Q: What does PET-OMat-S (machine-learned potential) give for Ca3Ni7SiGe (R3m)?
A: The atomic volume is 15 Å³/atom.